First-principles data

- YB4 (P4/mbm), interstitial F: r2SCAN binding energy for single-F insertion 2.39 eV, relaxation volume of one F interstitial 7.5 Å³, change in total magnetic moment of the cell on adding one F atom 0.00 μB
- YZrN2 (R-3m), interstitial F: r2SCAN binding energy for single-F insertion 1.93 eV, relaxation volume of one F interstitial 11.2 Å³, change in total magnetic moment of the cell on adding one F atom 0.00 μB
- Zr₄InN₃ (No. 194), interstitial fluorine atom (Fᵢ): r2SCAN binding energy for single-F insertion 2.59 eV, relaxation volume of one F interstitial 8.1 Å³, change in total magnetic moment of the cell on adding one F atom 0.00 μB
- Zn₂Mo₃N (No. 213), interstitial fluorine atom (Fᵢ): r2SCAN binding energy for single-F insertion 0.30 eV, relaxation volume of one F interstitial 12.0 Å³, change in total magnetic moment of the cell on adding one F atom 0.00 μB